Simulation summary

* surface reaction Mo(C2H5)Br3_ads → MoBr3_ads + C2H5_ads over Mo(110): harmonic transition-state theory on rev-vdW-DF2 (remark: this method missed its lab check on barriers; a lower path, on which other bonds change too, may exist; no saddle was found on the path; a reactant or product has no intact minimum; further bonds break past the saddle) lg(k_fwd/s⁻¹) at 200 °C 9.0, lg(k_fwd/s⁻¹) at 300 °C 9.9, lg(k_fwd/s⁻¹) at 400 °C 10.5
* reaction BC* → B* + C* on Ru/Si-terminated CsCl-type RuSi(110): harmonic transition-state theory on optB88-vdW//rev-vdW-DF2 (remark: the same calculation in rev-vdW-DF2 missed its lab check on barriers; the surface itself rearranges) lg(k_fwd/s⁻¹) at 200 °C -1.2, lg(k_fwd/s⁻¹) at 300 °C 1.3, lg(k_fwd/s⁻¹) at 400 °C 3.1
* surface reaction CH3CH2CH2CH3_ads → CH3CH2CH2CH2_ads + H_ads on single-crystal Ir(111): harmonic transition-state theory on RPBE//rev-vdW-DF2 (remark: the reactant is unbound in this method, so this means little) lg(k_fwd/s⁻¹) at 200 °C 4.6, lg(k_fwd/s⁻¹) at 300 °C 5.9, lg(k_fwd/s⁻¹) at 400 °C 6.9
* the reaction SiHCl* → SiH* + Cl* on Ru(0001): harmonic transition-state theory on r²SCAN+rVV10//rev-vdW-DF2 (remark: the same calculation in rev-vdW-DF2 missed its lab check on barriers; the barrier may be far too high, as the path may not begin at the reactant's lowest pose) lg(k_fwd/s⁻¹) at 200 °C 8.4, lg(k_fwd/s⁻¹) at 300 °C 9.1, lg(k_fwd/s⁻¹) at 400 °C 9.6, log10 of the reverse rate coefficient in s⁻¹ per surface site at 300 °C, for unit coverages of the reacting species 5.2
* surface reaction NH3(ads) + Cl(ads) → NH2(ads) + HCl(ads) on Si-terminated IrSi(011) (lattice parameters b < a < c): harmonic transition-state theory on rev-vdW-DF2 (remark: this method missed its lab check on barriers) log10 of the forward rate constant in s⁻¹ at 200 °C, per site at unit coverages 0.5, log10 of the forward rate constant in s⁻¹ at 300 °C, per site at unit coverages 2.9, log10 of the forward rate constant in s⁻¹ at 400 °C, per site at unit coverages 4.6, log10 of the reverse rate coefficient in s⁻¹ per surface site at 300 °C, for unit coverages of the reacting species 12.4
* the reaction CHCHCCHCHO* → CHCHCCHCO* + H* on Cu(111): harmonic transition-state theory on rev-vdW-DF2 (remark: this method missed its lab check on barriers) lg(k_fwd/s⁻¹) at 200 °C 6.1, lg(k_fwd/s⁻¹) at 300 °C 7.4, lg(k_fwd/s⁻¹) at 400 °C 8.3, log10 of the reverse rate coefficient in s⁻¹ per surface site at 300 °C, for unit coverages of the reacting species 10.1
* reaction Ru(Me-amd)2(CO)2* → Ru(Me-amd)2(CO)* + CO* on Al-terminated RuAl(100), Me-amd: N,N'-dimethylacetamidinate: harmonic transition-state theory on rev-vdW-DF2 (remark: this method missed its lab check on barriers; DFT didn't follow the whole path) lg(k_fwd/s⁻¹) at 200 °C 3.4, lg(k_fwd/s⁻¹) at 300 °C 5.1, lg(k_fwd/s⁻¹) at 400 °C 6.4, log10 of the reverse rate coefficient in s⁻¹ per surface site at 300 °C, for unit coverages of the reacting species -12.3, log10 of the reactive uptake coefficient per gas-surface collision at T = 300 °C 0.0
* the reaction CHCHCCHCHC* → CCHCHC* + C2H2* on W(110): harmonic transition-state theory on RPBE//rev-vdW-DF2 lg(k_fwd/s⁻¹) at 200 °C 9.0, lg(k_fwd/s⁻¹) at 300 °C 9.7, lg(k_fwd/s⁻¹) at 400 °C 10.3, log10 of the reverse rate coefficient in s⁻¹ per surface site at 300 °C, for unit coverages of the reacting species -1.6